Calculations on a Zn atom (bonded to 4 O; 3.11 Å from the defect) at an O vacancy holding one H (charge -1; as H on metal; the missing O was bonded to 3 In; nearest metals In at 1.7 Å, In at 2.1 Å, In at 2.3 Å, Ga at 3.0 Å and Zn at 3.1 Å) in amorphous In-Ga-Zn-O (In:Ga:Zn = 4:2:3) with LAK on r2SCAN geometries (remark: such values missed their lab check; a learned potential made the glass; it may ionize in a larger cell; metals trap two of the electrons, and in HSE06 such forms are almost never as stable as charge +1) yield a ⁶⁷Zn C_Q of 25.6 MHz.

Calculations on a Zn atom (neighbours O at 1.90, 1.93, 1.98 and 2.00 Å; nearest metal In at 2.74 Å; 3.99 Å from the defect) at interstitial H (charge +1; as a hydroxyl; nearest metals In at 2.6 Å, In at 2.6 Å, In at 2.7 Å, Ga at 2.8 Å and Ga at 2.9 Å) in amorphous In-Ga-Zn-O (In:Ga:Zn = 3:1:2) with DFT (r2SCAN) (remark: such values missed their lab check; a learned potential made the glass) yield a ⁶⁷Zn C_Q of -19.9 MHz and an asymmetry parameter η of the electric field gradient tensor of 0.30.